With r²SCAN+rVV10, we obtain for monolayer CuLaP<sub>2</sub>S<sub>6</sub> in the CuInP<sub>2</sub>S<sub>6</sub> structure (coherent polarization reversal at fixed lattice) (remark: not checked against measurements) a switching barrier of 229.06 meV per 10-atom cell.
With r²SCAN+rVV10, we obtain for a CuInP2S6-type monolayer of CuSbP2S6 (uniform polarization reversal at fixed lattice) (remark: not checked against measurements) a switching barrier of 176.77 meV per 10-atom cell.